DFT results

compound  space group  functional  mass density [g cm⁻³]  cohesive energy per atom [eV/atom]  Fermi-level density of states [per eV per atom]  measured
YMn4C3  Pm, #6  r²SCAN  5.97  5.09  0.362  -
MnAl  I41/amd, #141  r²SCAN  4.88  3.70  0.361  MnAl (τ (L1_0), P4/mmm): density = 5.2 g/cm³